Calculated properties

Q: What does optB86b-vdW give for a hexagonal VB<sub>2</sub>(11-20) slab (9.0 Å thick)?
A: The density of states within about 0.2 eV of the Fermi level is 0.451 states/eV per atom.

Task: estimate the PBEsol result for a RuPt(11-20) slab (P-6m2) (8.2 Å thick).
Answer: density of states within about 0.2 eV of the Fermi level 1.416 states/eV per atom

Task: estimate the PW91 result for a Cu(111) slab (8.3 Å thick).
Answer: density of states within about 0.2 eV of the Fermi level 0.332 states/eV per atom

Q: What does PBEsol give for the (11-20) surface of Mn2NiAuSb2 (R3m) (4.3 Å film) (remark: doubtful)?
A: The density of states within about 0.2 eV of the Fermi level is 0.311 states/eV per atom and the spin polarisation near the Fermi level is 61.44 %.

Q: What does LDA give for Sc<sub>2</sub>VN<sub>3</sub> (P-3m1)?
A: The density of states within about 0.2 eV of the Fermi level is 0.267 states/eV per atom, the shear modulus (Hill average) is 196.6 GPa, the Young's modulus (Hill average) is 476.4 GPa, the elastic constant C11 is 525.5 GPa, the elastic constant C12 is 145.7 GPa and the elastic constant C13 is 150.1 GPa.

Task: estimate the optB88-vdW result for VWSi<sub>4</sub> (Cmmm).
Answer: density of states within about 0.2 eV of the Fermi level 0.325 states/eV per atom

Task: estimate the optB88-vdW result for a CoPdGe(100) slab (P4/nmm) (5.4 Å thick).
Answer: density of states within about 0.2 eV of the Fermi level 1.041 states/eV per atom, spin polarisation near the Fermi level -57.77 % and largest spin moment on one atom 0.926 μB

Q: What does optB86b-vdW give for a PtPdSi<sub>2</sub>(010) slab (Pmc2<sub>1</sub>) (18.0 Å thick)?
A: The density of states within about 0.2 eV of the Fermi level is 0.423 states/eV per atom.

Task: estimate the r2SCAN result for the (110) surface of Sn (Fm-3m) (6.8 Å film).
Answer: density of states within about 0.2 eV of the Fermi level 0.390 states/eV per atom

Q: What does PBEsol give for a TiNbGe<sub>4</sub>(110) slab (F222) (4.3 Å thick)?
A: The density of states within about 0.2 eV of the Fermi level is 0.544 states/eV per atom.

Q: What does PBE+rVV10L give for a (001)-oriented film of TiSi<sub>2</sub> (≈7 Å thick, Si → Ta substitution at the outermost Si sites)?
A: The density of states within about 0.2 eV of the Fermi level is 1.128 states/eV per atom.

Task: estimate the PBEsol result for a beta-MoNi<sub>4</sub>(110) slab (4.1 Å thick).
Answer: density of states within about 0.2 eV of the Fermi level 1.421 states/eV per atom

Task: estimate the PBEsol result for TaMoN<sub>2</sub> (P-3m1).
Answer: density of states within about 0.2 eV of the Fermi level 0.385 states/eV per atom

Q: What does PBEsol give for a W<sub>3</sub>Mo<sub>2</sub>(110) slab (I4/mmm) (6.7 Å thick) (remark: doubtful)?
A: The density of states within about 0.2 eV of the Fermi level is 0.999 states/eV per atom.

Q: What does WC give for a face-centered cubic Co(001) slab (3.5 Å thick)?
A: The density of states within about 0.2 eV of the Fermi level is 1.241 states/eV per atom, the spin polarisation near the Fermi level is -73.94 % and the largest spin moment on one atom is 1.802 μB.

Q: What does PBEsol give for a BaPb(100) slab (Cmcm) (5.3 Å thick)?
A: The density of states within about 0.2 eV of the Fermi level is 1.434 states/eV per atom.

Task: estimate the PBE result for Pt<sub>2</sub>InAs (Pmn2<sub>1</sub>).
Answer: density of states within about 0.2 eV of the Fermi level 0.288 states/eV per atom

Task: estimate the optB88-vdW result for HfZrGe2 (Pmmn).
Answer: density of states within about 0.2 eV of the Fermi level 0.369 states/eV per atom

Q: What does LDA give for Pb<sub>3</sub>SiC<sub>2</sub> (P3m1)?
A: The density of states within about 0.2 eV of the Fermi level is 0.314 states/eV per atom.

Q: What does rev-vdW-DF2 give for TaW<sub>2</sub>Mo<sub>2</sub> (C2/m)?
A: The density of states within about 0.2 eV of the Fermi level is 0.448 states/eV per atom.

Task: estimate the PBE result for ZrCuSiP (P4/nmm).
Answer: density of states within about 0.2 eV of the Fermi level 0.152 states/eV per atom

Q: What does PBE give for CoFe (P-6m2)?
A: The density of states within about 0.2 eV of the Fermi level is 1.707 states/eV per atom, the mean Fermi velocity is 2.624 10⁵ m/s and the spin polarisation near the Fermi level is 9.00 %.

Q: What does PBE give for TiTaC<sub>2</sub> (R-3m)?
A: The density of states within about 0.2 eV of the Fermi level is 0.286 states/eV per atom.

Q: What does r2SCAN+SOC give for the (001) surface of Pd (Fm-3m) (11.6 Å film)?
A: The density of states within about 0.2 eV of the Fermi level is 1.965 states/eV per atom.